Crystal  Space group  System  Method  Remark  Result
AlMn3  Fm-3m  -  DFT (PBEsol)  not the ground state  volume 11.1 Å^3/atom
Zn3LaCd2  P6/mmm  -  MS2  -  D(E) averaged from about 0.2 eV below to about 0.2 eV above EF 0.407 states/eV per atom
GaAl5P6  P-4m2  at 1 GPa  DFT (r2SCAN)  without LO-TO splitting  highest optical phonon frequency at Γ 496 cm⁻¹
GaNi4Fe3  P4/mmm  -  DFT (PBEsol)  -  isotropic aggregate VS 3.088 km s⁻¹; θD^el 462.3 K